According to r2SCAN meta-GGA, Zn$_{3}$SiAl in P6$_{3}$mc (with the lattice vectors of Zn$_{3}$GaAl) has a mean distance to the nearest neighbour of 2.754 Å and a mean distance from the Si site to its 12 nearest neighbours of 2.779 Å.

According to rev-vdW-DF2, LaSc$_{3}$ in P$\bar{6}$m2 has a density of states within about 0.2 eV of the Fermi level of 1.735 states/eV per atom and a mean Fermi velocity of 1.996 10⁵ m/s.

At the HSE06 hybrid DFT level, zirconium dialuminide in P6/mmm shows a volume of 18 Å³ per atom.

According to EAM (force field), W$_{4}$Ti$_{3}$ in R3m has a volume of 17 Å³ per atom.

According to DFT (PBEsol), NbMnRuIr in F$\bar{4}$3m (under biaxial strain of -0.5% in the (111) plane) has a density of states within about 0.2 eV of the Fermi level of 0.405 states/eV per atom, a mean Fermi velocity of 4.197 10⁵ m/s, a spin polarisation near the Fermi level of 31.11 %, a largest spin moment on one atom of 3.674 μB, an energy relative to the unstrained cell of 1.077 meV/atom and a mean in-plane stress, positive in tension of -2.366 GPa.

At the DFT (PBEsol) level, Sc$_{4}$AsTe$_{3}$ in Cmmm (with the lattice vectors of La$_{4}$AsTe$_{3}$) shows a density of states within about 0.2 eV of the Fermi level of 0.820 states/eV per atom.

At the vdW-DF2 level, Pt$_{2}$IrZn in Cmmm shows a volume of 16 Å³ per atom.

At the HLE16 level, Sc$_{2}$GaAlN$_{4}$ in P4/mmm ((001) plane strained biaxially by +2.4%, remaining dimensions unchanged) shows a computed band gap of 0.7 eV.

Experiment gives InS (Pnnm) a formation enthalpy of -138.1 kJ/mol (298.15 K). At the MS-B86bl level, indium monosulfide in Fm$\bar{3}$m (remark: doubtful: it includes the strain energy of another functional's geometry) shows an energy of formation of -0.3 eV per atom.

At the DFT (PBEsol) level, BGa$_{3}$P$_{3}$Sb in P3m1 shows an elastic constant C33 of 194.2 GPa, an elastic constant C44 of 36.77 GPa, a Poisson's ratio (Hill average) of 0.305, a Vickers hardness (empirical estimate) of 5.417 GPa, a longitudinal speed of sound in a polycrystal of 5.272 km/s and a transverse speed of sound in a polycrystal of 2.795 km/s.

At the TASK level, MoPdNi$_{2}$Ge$_{2}$ in P4mm (-1.5% [001] uniaxial strain) shows a density of states within about 0.2 eV of the Fermi level of 0.754 states/eV per atom.

According to HSE06 hybrid DFT, AgCuZnGeTe$_{4}$ in I$\bar{4}$ (under biaxial strain of +0.75% in the (001) plane) (remark: doubtful) has a computed band gap of 0.4 eV.

At the HISS level, La2TiNbGe2 in P-4m2 shows a volume of 24 Å³ per atom.

At the HSE06 hybrid DFT level, SrCuSn in P6$_{3}$/mmc shows a volume of 28 Å³ per atom.

According to DFT (PBEsol), MgCu$_{2}$SiSSe$_{3}$ in Cm has a hole mass (harmonic mean over directions) of 0.390 m_e, a shear modulus (Hill average) of 25.51 GPa, a Young's modulus (Hill average) of 68.40 GPa, a Poisson's ratio (Hill average) of 0.341 and a longitudinal speed of sound in a polycrystal of 4.843 km/s.

At the HISS level, ordered Mg$_{0.75}$Zn$_{0.25}$Se in I$\bar{4}$2m shows a computed band gap of 3.8 eV.